r2SCAN run on Mn-segregated Cu(111)/Mo(110) coincidence interface, preferred site, one solute per 1.11 nm², interface cell of 10:8 surface cells, relative rotation 5.3°, strain applied to Mo 0.3% and -1.7% (remark: an idealized interface, with no sites tried inside the Mo) finished: shortest Mn-Cu distance from the solute = 2.52 Å, shortest Mn-Mo distance from the solute = 2.68 Å, net atomic charge of the Mn solute (Bader) = 0.56 e, m_Hirshfeld of the Mn solute = 3.70 Bohr magnetons, Voronoi volume VV of solute Mn = 13.0 Å³